Simulation summary

Crystal & Symmetry & Case & Functional & Remark & Result \\
\hline
H-terminated InN(0001) apart from the reaction site & - & reaction H2O(g) + Cl* → OH* + HCl(g) (exchange with a surface group; the molecule's H atom bonds to the surface group's Cl atom, and the rest of the molecule stays on the surface) at a surface In atom, H adatoms at 0.75 per surface atom, one of them on an adjacent In, 1.30 nm² cell & RPBE//r2SCAN+rVV10 & not checked against measurements & reactant adsorption energy (negative if bound) -0.76 eV; reaction energy from separated reactants to separated products 0.74 eV \\
monoclinic gallium oxide & - & Rh at the Ga position, gallium site having 6 oxygen neighbours, mean distance 2.00 Å, excess of spin-up over spin-down worth 1 μB at charge +1 and 0 μB at charge 0 & HSE06 & the host also self-traps holes; such barriers missed their lab check, and real ones can be far lower & classical hole capture barrier at charge 0 from the configuration coordinate diagram 0.21 eV; activation barrier for capture of a hole at charge 0, Marcus model 0.19 eV \\
zinc-blende SiGe & F-43m & interstitial Cu, an ordered alloy, net spin 0 μB at charge +1 and 1 μB at charge 0 & HISS & such values missed their lab check & relaxation energy in charge state +1, from the equilibrium geometry of charge state 0 0.02 eV; SHR in charge state +1, from the geometry of charge state 0 0.50; effective harmonic phonon energy of the q = +1 potential energy curve in the +1/0 configuration coordinate diagram 32 meV; relaxation energy in charge state 0, from the equilibrium geometry of charge state +1 0.01 eV; SHR in charge state 0, from the geometry of charge state +1 0.48; effective harmonic phonon energy of the q = 0 potential energy curve in the +1/0 configuration coordinate diagram 31 meV \\
(0001) face of beta-Si3N4 bearing 6.0 fluorine atoms and 6.0 NH groups per square nanometer & - & etch step (*N)2(*NH)SiF + HF(g) → (*N)(*NH)SiF2 + *NH (HF breaking the Si-N back bond (to *N)), 1.50 nm² surface cell & transition-state theory on HSE06-D3(BJ)//r2SCAN+rVV10 & r2SCAN+rVV10 missed its lab check on barriers & log10(r/s⁻¹) for barrier crossing per vacant site from the gas at 1 Torr and 25 °C -15.2; log10(r/s⁻¹) for barrier crossing per vacant site from the gas at 1 Torr and 250 °C -7.8; log10(r/s⁻¹) for barrier crossing per vacant site from the gas at 1 Torr and 600 °C -3.8; log10 of the rate constant in s⁻¹ for passage from the adsorbed state through the TS at 25 °C -8.1 \\
atomic Cu adsorbed on Al/Cu-terminated η2-CuAl(001) (axes b < c < a) & - & - & optB88-vdW//rev-vdW-DF2 & the same calculation in rev-vdW-DF2 missed its lab check & formation energy relative to the Cu bulk phase 0.50 eV \\
wurtzite AlN & P63mc & Pt on Al's site, net spin 2 μB at charge -1 and 1 μB at charge -2 & HSE06 & such values missed their lab check & 0 K emission peak width (FWHM) for capture of a CBM electron by the -1 charge state 0.38 eV; PL FWHM (0 K, hole capture, initial charge -2) 0.41 eV \\
Ru(chd)(CO)3 adsorbed on Ru(10-15) precovered with 5.9 O per nm² & - & 1.69 nm² cell, chd: 1,3-cyclohexadiene & rev-vdW-DF2 & a ligand is bound by another atom than usual; the layer rearranges into a higher form than its reference, and a lower one may exist; an adsorbed state may be short-lived; the search may have missed a lower arrangement of the layer & largest C-O bond length inside the adsorbate 1.25 Å \\
SiCl4 + CH3C(O)OH → SiCl3OC(CH3)(O) + HCl (gas-phase protonolysis) & - & - & CCSD(T)//ωB97X-D3(BJ) & - & enthalpy change of the reaction at 298 K -6.9 kJ/mol \\
A-type lanthanum oxide & - & Y–Zr complex (Y_La–Zr_La), charge 0, spin 1/2, about Cs symmetry, nucleus: La with 7 O at 2.34 to 2.77 Å, 6.46 Å from the atom with the most spin, mean of 2 alike & HSE06 & this charge is never the stable one; the isotropic part lacks core polarization & eigenvalue of the ¹³⁹La hyperfine interaction tensor with the smallest absolute value 15.5 MHz; ¹³⁹La A-tensor principal component (intermediate in magnitude) 16.2 MHz; ¹³⁹La A-tensor principal component (largest in magnitude) 16.4 MHz \\
amorphous In-Zn-O with In:Zn = 1:2 & - & Zn atom (bonded to 4 O at 1.92 to 2.06 Å), defect-free, melt-quenched sample 5 & r2SCAN & such values missed their lab check; a learned potential made the glass & QCC C_Q for Zn-67 21.2 MHz; asymmetry parameter η of the electric field gradient tensor 0.55 \\
amorphous In-Ga-O with In:Ga = 1:5 & - & O atom (of a hydroxyl; neighbours Ga at 1.93 Å (which has 4 O), Ga at 2.03 Å (5 O), In at 2.46 Å (6 O); H at 0.997 Å; 1.0 Å from the defect) at interstitial H (charge +1; as a hydroxyl; nearest metals Ga at 2.5 Å, In at 2.6 Å, Ga at 2.6 Å, Ga at 2.7 Å and In at 2.8 Å) & r2SCAN with half a core hole & such values missed their lab check; a learned potential made the glass & E_onset(with defect) − E_onset(without defect) for the same atom's O K-edge absorption 1.76 eV; centre-of-gravity shift of the O K-edge absorption spectrum with respect to the same atom in the defect-free cell 1.16 eV \\
amorphous In-Ga-O with In:Ga = 3:1 & - & O atom (neighbours In at 2.05 Å (which has 4 O), In at 2.14 Å (6 O), In at 2.22 Å (6 O), In at 2.51 Å (6 O)), melt-quench model no. 7, without defects, 1 eV smearing, energy calibration from the experimental ZnO peak position & LAK with a full core hole on r2SCAN geometries & not checked against measurements; a learned potential made the glass & O K-edge absorption intensity at the top of peak 1 of 3 (as a cross section) 1.00 Mb; O K-edge absorption cross section at the 2nd of 3 peaks 0.82 Mb; O K-edge absorption cross section at the 3rd of 3 peaks 0.48 Mb \\
Si–O bond cleavage in Si(OH)3-OGe(OH)3 (a cluster model of SiGe oxide) by aqueous H2F3⁻ & - & 3 added explicit waters, c(etchant) = 1 mol/L, along the associative path & r2SCAN-D4/SMD//B3LYP-D4 & this method missed its lab check; the change with temperature is unreliable & log10 of the Eyring rate constant per bond (s⁻¹) at 80 °C and 1 M etchant 6.6 \\
the reaction Al(CH3)F2* → AlF2* + CH3* on Al-terminated NiAl(100) & - & - & optB88-vdW//rev-vdW-DF2 & this method puts whole depositions too far uphill & ΔE_rxn (species adsorbed separately) 0.16 eV \\
gas-phase ligand exchange Ru(CH2CHCH2)2(cod) + SiH3N(CH3)2 → Ru(CH2CHCH2)(N(CH3)2)(cod) + SiH3CH2CHCH2 & - & cod: 1,5-cyclooctadiene & ωB97M-V//ωB97X-D3(BJ) & not checked against measurements & enthalpy change of the reaction at 298 K 145.0 kJ/mol; Gibbs free energy of reaction at 100 °C and 1 bar 136.3 kJ/mol; Gibbs free energy of reaction at 200 °C and 1 bar 134.3 kJ/mol; Gibbs free energy of reaction at 300 °C and 1 bar 132.4 kJ/mol; Gibbs free energy of reaction at 400 °C and 1 bar 130.4 kJ/mol \\
surface reaction NiCl2(ads) + BH2(ads) → NiCl(ads) + BH2Cl(ads) on Ni(111) & - & - & harmonic transition-state theory on rev-vdW-DF2 & this method missed its lab check on barriers; only an estimate, as no saddle converged & lg(kf/s⁻¹) at 200 °C, site-normalised, unit coverages 6.7; lg(kf/s⁻¹) at 300 °C, site-normalised, unit coverages 7.6; lg(kf/s⁻¹) at 400 °C, site-normalised, unit coverages 8.3; log10 of the backward rate constant in site⁻¹ s⁻¹ at 300 °C and unit coverages 12.6 \\